Calculated properties

We ran GGA-PBE on the (100) facet of LiSnSb (Cmc2_1, No. 36) (thickness t = 6.4 Å) and found that its IP is 3.77 eV.